amorphous SiO$_{2}$ with 4.1 OH per 100 Å² of surface, dimethylbis(methylcyclopentadienyl)hafnium adsorbed, 1.45 nm² supercell / r2SCAN+rVV10 (remark: one patch of a glass that a learned potential made; the slab has a lower form) / change in surface dipole moment per simulation cell upon adsorption (positive when its positive end faces outward): 0.32 e Å / adsorption-energy ZPE correction: 0.03 eV / harmonic adsorption entropy at 250 °C and 1 bar: -181 J/(mol K)
bare TiSi$_{2}$ (C54) (001), dicarbonyl(methylcyclopentadienyl)(nitrosyl)molybdenum adsorbed, 1.57 nm² supercell / r2SCAN+rVV10 (remark: the adsorbed molecule has a nearly broken bond; the slab has a lower form) / change in surface dipole moment per simulation cell upon adsorption (positive when its positive end faces outward): 0.08 e Å / adsorption-induced work function change: -0.11 eV / adsorption-energy ZPE correction: 0.00 eV / harmonic adsorption entropy at 250 °C and 1 bar: -273 J/(mol K)
amorphous Si3N4 with 4.3 F and 4.3 NH per nm², MoF6 adsorbed, 1.16 nm² cell / r2SCAN+rVV10 (remark: one patch of a glass that a learned potential made; the slab has a lower form) / change in surface dipole moment per simulation cell upon adsorption (positive when its positive end faces outward): -0.30 e Å / adsorption-energy ZPE correction: 0.05 eV / harmonic adsorption entropy at 250 °C and 1 bar: -186 J/(mol K)
clean copper (111) surface, pyrrole adsorbed, 0.88 nm² supercell / r2SCAN+rVV10 / change in surface dipole moment per simulation cell upon adsorption (positive when its positive end faces outward): 0.50 e Å / adsorption-induced work function change: -1.02 eV / adsorption-energy ZPE correction: 0.01 eV / harmonic adsorption entropy at 250 °C and 1 bar: -148 J/(mol K)